Computed values

compound & system & theory & remark & mixing enthalpy ΔH$_{mix}$ with respect to HfSSe and ReSSe in the same 2D structure [meV/atom] \\
\hline
HfRe$_{2}$S$_{3}$Se$_{3}$ & isolated sheet & MACE-MPA-0 (machine-learned potential) & doubtful: the cell and its end members may not have kept one structure & -45.69 \\
ReHf2S3Se3 & sheet & SCAN & doubtful: it includes the strain energy of another functional's geometry & -26.34 \\